Calculated properties

Zn2SnSe4 (I-4), at 1.5 GPa | r²SCAN (remark: without LO-TO splitting) | highest optical phonon frequency at Γ: 249 cm-1
ZnB2GeO6 (R-3) | SevenNet-0 (machine-learned potential) | formation energy from the elements: -2.00 eV atom⁻¹
GaN (gallium mononitride), +2.4% uniaxial strain along [11-20] | HSE | calculated band gap: 3.10 eV; vs lab value: unstrained GaN (wurtzite, P63mc): band gap = 3.45 eV (298 K)
RbLiCu2Br4 (I222) | vdW-DF-C09 | formation energy from the elements: -1.19 eV atom⁻¹